Simulation summary

compound & symmetry & theory & result \\
\hline
MgHgZn2Te4 & Amm2 & PET-MAD-S 1.6 (machine-learned potential) & lowest optical phonon at the zone centre (negative if imaginary) 28.95 cm⁻¹ \\
WRu8 & I4/mmm & rev-vdW-DF2 & density of states within about 0.2 eV of the Fermi level 1.091 states/eV per atom \\
Fe$_{3}$MnNi$_{8}$ & C2/m, no. 12 & MACE-MPA-0 (machine-learned potential) & lowest optical phonon at the zone centre (negative if imaginary) 124.3 cm⁻¹ \\
MoCo$_{4}$Al$_{5}$ & P4/mmm, no. 123 & GGA-PBEsol & density of states within about 0.2 eV of the Fermi level 0.644 states/eV per atom \\